DFT results

| compound | space group | case | method | remark | result |
|---|---|---|---|---|---|
| (21-33) twin boundary in TiB2 with the AlB2 structure | - | - | RPBE | not checked against measurements | γGB 3.372 J m⁻² |
| amorphous InGaZnO_x (In/Ga/Zn molar ratio 1/1/2) | - | O atom (bonded to 2 In and 2 Zn; to 1 In and 2 Zn without the defect; 3.10 Å from the defect) at an O vacancy holding one H (charge +1; as H on metal; the missing O was bonded to 1 In, 1 Ga and 2 Zn; nearest metals Zn at 1.9 Å, Ga at 1.9 Å, In at 2.2 Å, Zn at 2.4 Å and In at 3.4 Å) | HSE06 on r²SCAN geometries | such values missed their lab check; a learned potential made the glass | ¹⁷O quadrupole coupling C_Q (eQV_zz/h) -2.42 MHz |
| 4H-SiC | - | Pd_{C}, 4H, hexagonal C site, charge state +2 | HSE06 | from a small supercell, whose images affect the defect strongly | nearest-neighbor Pd–Si distance (3 Si atoms) 2.21 Å; radial force constant kr between Pd and each of its 3 nearest Si neighbours 14.2 eV/Å²; d(Pd–Si) for the 4th nearest Si atom 2.23 Å; Pd–Si stretching force constant for the 4th nearest Si atom 13.2 eV/Å² |
| gas-phase dissociative ionization e⁻ + La(iPr-fmd)2 → La(iPr-fmd) + iPr-fmd⁺ (rearranged) + 2 e⁻ | - | iPr-fmd: N,N'-diisopropylformamidinato | B2GP-PLYP-D3(BJ)//ωB97X-D3(BJ) | not checked against measurements; a ground state's spin is unsure | Eth (thermochemical, 0 K) 10.42 eV |
| Si0.5Ge0.5(100), with OH on each dimer's Si and H on its Ge, on alternate sides of the row | - | O atom (bonded to 2 Si of the surface; accepting an H bond from O) of reacted H2O2 (split into O (on Si), OH (on Si) and H2O (with OH from the slab, with no bond to the surface)), coverage 0.82 per nm² | r²SCAN+rVV10 | one random arrangement of the alloy; other products may be lower | length of the shortest bond from oxygen to surface silicon 1.65 Å; d_max(O–Si_surf) 1.67 Å; H···acceptor distance of the hydrogen bond accepted from O 2.00 Å; z coordinate relative to the highest non-hydrogen atom of the slab without adsorbate -1.5 Å |
| gas-phase reaction Co(iPr-dad)2 → Co(CH3CH(CH3)NCHCHNH)(iPr-dad) + CH3CHCH2 | - | iPr-dad: 1,4-diisopropyl-1,4-diazabutadiene | optB88-vdW//PBE0-D3(BJ) | not checked against measurements | ΔH_298K of reaction 84.4 kJ/mol |
| gas-phase reaction VO(NH2)3 → VO(NH2)2 + NH2 | - | - | a collision-limit estimate on ωB97M-V//PBE0-D3(BJ) | not checked against measurements | log10 of an upper bound on the high-pressure rate constant in s⁻¹ at 200 °C -13.1; log10 of an upper bound on the high-pressure rate constant in s⁻¹ at 300 °C -7.6; log10 of an upper bound on the high-pressure rate constant in s⁻¹ at 400 °C -3.8 |
| post-reaction complex of the gas-phase protolysis MoF6 + H2O2 → Mo(OOH)F5 + HF | - | multiplicity: singlet | ωB97X-D3(BJ) | - | length of the Mo–F bond that is cleaved in the reaction 3.67 Å; Mo–F Mayer BO (bond cleaved in the reaction) 0.02; length of the H–O bond that is cleaved in the reaction 3.08 Å; H–O Mayer BO (bond cleaved in the reaction) 0.00; molybdenum–oxygen distance for the bond that the reaction forms 1.91 Å; bond order (Mayer) of the Mo–O bond formed on going from reactants to products 1.49 |
| gas-phase negative ion formation via e⁻ + CHClBr → CHBr + Cl⁻ | - | - | PBE0-D3(BJ)//ωB97X-D3(BJ) | not checked against measurements; a ground state's spin is unsure | Eth (thermochemical, 0 K) 0.42 eV |
| the second intermediate in the aqueous cleavage of the Si-Si bond of Si(OH)3-SiH3 (a cluster model of silicon) by NH2O⁻ | - | 3 further explicit waters, etchant at 1 mol/L, associative path; at this point: with the bond broken and a new group on the center | B3LYP-D4/C-PCM | - | Si–Si(leaving group) distance 4.110 Å |
| gaseous La(iPr-fmd)2⁻ | - | singlet, anion of: bis(N,N'-diisopropylformamidinato)lanthanum | ωB97M-V//ωB97X-D3(BJ) | - | Eel(S = 1) − Eel(S = 0) 0.54 eV |
| reaction Nb(N(CH3)2)5(g) + Si2H6(g) → NbSi2(s) + 5 CH3NCH2(g) + 11/2 H2(g) | - | - | optB88-vdW//rev-vdW-DF2 | this method missed its lab check, putting depositions too far uphill | ΔE_rxn (electronic) 4.98 eV; thermodynamic driving force as ΔG of reaction at 200 °C, each gas at 1 bar -1.60 eV; thermodynamic driving force as ΔG of reaction at 300 °C, each gas at 1 bar -2.77 eV; thermodynamic driving force as ΔG of reaction at 400 °C, each gas at 1 bar -3.94 eV |
| H-covered Si(110) with one adatom bound to each topmost Si | - | etch step (*Si)(*SiH)2SiH + NH3(g) → (*SiH)2SiH(NH2) + *SiH (NH3 breaking the Si-Si back bond), cell area 1.25 nm² | HSE06-D3(BJ)//r²SCAN+rVV10 | not checked against measurements | E_ads of the reactant (negative if bound) -0.14 eV; energy of reaction (infinitely separated reactants to product) 0.32 eV; relative energy of the product at the best site found (separated reactants as zero) 0.28 eV |
| cyclo[CH(O)CHCHCHCH] adsorbed on Ir(211) | - | - | rev-vdW-DF2 | this method missed its lab check | formation energy taking H2O(g), CH4(g) and H2(g) as reference states 3.83 eV |
| a-Si3N4 with 4.3 NH2/nm² and 4.3 NH/nm² | - | reaction Mo(CO)6 → Mo(CO)5* + CO at a full inhibitor layer of HCOOH (bound by HCOOH + NH2* → CHO2* + NH3; 4.3 per nm²), surface cell area 1.16 nm² | r²SCAN+rVV10 | not checked against measurements; its edge-sharing tetrahedra may be unusually reactive; one patch of a glass that a learned potential made; the slab has a lower form | reaction energy before product desorption, relative to the separated reactants 0.51 eV |
| the transition state of the gas-phase oxygen transfer Ru(C2H5)Cp(CO) + N2O → RuO(C2H5)Cp(CO) + N2 | - | singlet path | ωB97X-D3(BJ) | - | interatomic distance R(N-O) of the cleaving bond 1.49 Å; Mayer bond order of the breaking N–O bond 0.75; interatomic distance R(Ru-O) of the incipient bond 1.95 Å; BO_Mayer(Ru–O) of the forming bond 0.71 |
| bare, unpassivated (001) surface of the C54 polymorph of TiSi2 | - | surface Ti atom (bonded to 7 Si, and to N of the adsorbate; level with the adsorbate-free surface's top heavy atom) beside intact adsorbed N2O, adsorbed at a surface density of 0.64 × 10¹⁴ per cm² | RPBE ΔSCF on r²SCAN+rVV10 geometries | its lab check passed, but had no case like this; the thin slab distorts; the surface is metastable, as it has a lower form; its calibration, in a metal, may not carry over; at best metastable, as a reacted form is lower | Ti 2p3/2 core-level binding energy relative to EF (calibrated against one experimental peak) 453.90 eV |
| reaction Al(CH3)3* + ScBr3* → Al(CH3)3Br* + ScBr2* on the Al/Sc-terminated Al3Sc(111) surface | - | - | RPBE//rev-vdW-DF2 | this method puts whole depositions too far uphill; an adsorbate has partly split | energy change of the surface reaction, each species adsorbed on its own 0.90 eV |
| the aqueous cleavage of the Si-O bond of SiH-O at a corner of the cage Si4O6, whose other corners bear H (a cluster model of hydrogen silsesquioxane) by H3PO4 | - | 3 further explicit waters, etchant at 1 mol/L, associative path | ωB97M-V/SMD//B3LYP-D4 | this method missed its lab check | Gibbs free energy of the reactant complex relative to the separated reactants at 25 °C 29.9 kJ/mol; Gibbs energy of the addition intermediate at 25 °C measured from the isolated reactants 43.1 kJ/mol; Gibbs free energy of TS2 (Si–O bond cleavage with 2 H transfers) relative to the separated reactants at 25 °C 44.5 kJ/mol; ΔGPC relative to isolated reactants (T = 25 °C) -49.6 kJ/mol |
| a free-standing (001) film of 6 cation layers cut from monoclinic (P21/c) Hf0.5Zr0.5O2 | - | Hf and Zr in alternate planes, with 1 HCl taken up on each face per 27 Å² cell | HSE06 on r²SCAN+rVV10 geometries | not checked against measurements; sensitive to the arrangement of H; the k-mesh can miss a band edge | bulk-referenced EA on the higher-vacuum-level side of the slab 3.46 eV; electron affinity from the bulk CBM at the surface with the lower vacuum level 2.76 eV |
| hydroxylated anatase TiO2(001), with 4.7 terminal OH per nm², after adsorbing 3.1 HF per nm² | - | removal of one surface atom as H2O(g), 1.28 nm² cell | rev-vdW-DF2//r²SCAN+rVV10 | not checked against measurements; an upper bound | E_rem, lowest value among the sites found, any ligands sourced from the surface 0.78 eV |
| gas-phase dissociative ionization e⁻ + ReO(NMe2) → ReO⁺ + NMe2 + 2 e⁻ | - | - | CCSD(T)//ωB97X-D3(BJ) | not checked against measurements; some of this molecule's thresholds have a large triples correction; a ground state's spin is unsure | Eth (thermochemical, 0 K) 12.38 eV |
| gas-phase reaction SiH2I2 → SiHI + HI | - | - | PBE0-D3(BJ) | - | ΔH_298K for the reaction 262.7 kJ/mol; ΔS of reaction at T = 298 K and p = 1 bar 152 J/(mol K) |
| amorphous InGaZnO4 | - | H that isn't a hydroxyl's at interstitial H (charge 0; with a neutral H atom or a hole on O) | r²SCAN | a learned potential made the glass; such forms are almost never the stable ones; some sites aren't minima in HSE06; most sites ionize in HSE06 | A_iso(¹H) (avg. of 17 sites) 866 MHz; ¹H isotropic hyperfine coupling a_iso (lowest of 17 sites) 398 MHz; maximum isotropic ¹H hyperfine coupling constant over 17 sites 1131 MHz; variability (1 SD) of the Fermi contact term of the ¹H hyperfine interaction across 17 sites 231 MHz; isotropic ¹H hyperfine coupling (mean over the 4 sites where it's bonded to 1 In and 1 Zn) 636 MHz; isotropic ¹H hyperfine coupling (mean over the 9 sites where it's bonded to 1 Zn) 1038 MHz |
| orthorhombic (Pca2_1) ZrO2(001) ferroelectric capacitor with N-terminated WN(0001) electrodes at zero bias | - | thickness 8 cation planes, NiAs-structured WN strained in plane to the ferroelectric, atomically sharp interfaces, monodomain, polarization with respect to the cubic fluorite phase | r²SCAN+rVV10 | the same calculation in HSE06 missed its lab check; the electrode is strained by up to 6.8%; an electrode reconstructed | electron Schottky barrier height with polarization pointing away from the interface 1.34 eV; EC − EF at the interface that the polarisation points towards 2.98 eV; Φp (P pointing away from the interface) 3.11 eV; hole barrier height for polarization directed toward the interface 1.47 eV |
| amorphous Ga-Zn oxide (Ga:Zn = 5:1) | - | O atom (of those within 4 Å) whose 1s level changes most at an O vacancy holding one H (charge +1) | r²SCAN ΔSCF | not checked against measurements; a learned potential made the glass; some sites include a lasting rearrangement of the glass | 1-sigma scatter of the oxygen 1s core-electron binding energy shift (ΔCEBE) across 6 sites 0.66 eV |
| LaCl3 (bulk) | P63/m | etch reaction LaCl3(s) + Hhfac(g) → LaCl2(hfac)(g) + HCl(g) | ωB97M-V//r²SCAN+rVV10 | only r2SCAN+rVV10 has a lab check's verdict | ΔE_rxn per atom removed (overall reaction) 3.13 eV |
| gas-phase protolysis MoH2Cp2 + N2H4 → MoH2(NH2NH)Cp + CpH | - | - | ωB97M-V//ωB97X-D3(BJ) | this method missed its lab check on activation energies | enthalpic barrier at 298 K from infinitely separated reactants along the singlet reaction path 159.9 kJ/mol |
| Sc2O3 with an amorphous structure | - | reaction Sc-O + H2O → Sc-OH + H-O of one molecule with one Sc-O bond, for one 2.02 Å Sc–O bond chosen for its low-energy transition state, attacked Sc coordinated by 6 O, leaving O by 3 Sc, Sc–O–Sc angles 98° and 123° to that bond | r²SCAN+rVV10 | a learned potential made the glass; other bonds change too; the attacked bond doesn't fully break | ZPE correction to the barrier measured from the separated reactants (free gas and empty glass) 0.02 eV; ZPE correction to the reaction energy (from the gas-phase molecule and pristine glass) 0.14 eV |
| gaseous Si2H5Cl⁺ | - | doublet, cation of: chlorodisilane | ωB97X-D3(BJ) | - | total Hirshfeld charge of the SiH3 moiety 0.47 e; total Hirshfeld charge of the SiH2 moiety 0.47 e; Hirshfeld partial charge on chlorine 0.06 e; Hirshfeld spin population of the SiH3 fragment 0.47; Hirshfeld spin population of the SiH2 fragment 0.40; unpaired spin population on chlorine from Hirshfeld analysis 0.13 |
| beta-MoSi2 | - | Cl_{Si}, Δμi = 0 for all elements, relative to the elemental phases | rev-vdW-DF2 with HSE06 band edges | an unsure finite-size correction; not checked against measurements | E_form (EF at midgap) 3.68 eV; defect charge state q (EF at midgap) -3 e |
| the reaction SiCl3F* → SiCl3* + F* on Ni-terminated δ-Ni2Si(100) (axes b < a < c) | - | - | RPBE//rev-vdW-DF2 | only an estimate, as no saddle converged; the reactant is unbound in this method, so this means little | intrinsic activation energy of the surface step, from the adsorbed reactant 1.00 eV |